Task: estimate the GGA-PBEsol result for CrMoN₄W₂ (P3̄m1, no. 164) (m/n superlattice, m = 1, n = 1) (remark: doubtful).
Answer: density 12.47 g/cm³, mean distance to the nearest neighbour 2.119 Å, lattice constant a 2.823 Å, lattice constant c 11.03 Å, mean distance from Mo to its 6 nearest neighbours 2.210 Å and mean distance from Cr to its 6 nearest neighbours 2.078 Å